Calculated properties

According to LDA, a neutral In vacancy (next to 2 N) in In3NSb2 [I-4m2] (30-atom cell) has a N(E) within ~0.4 eV of EF of 0.316 states/eV per atom.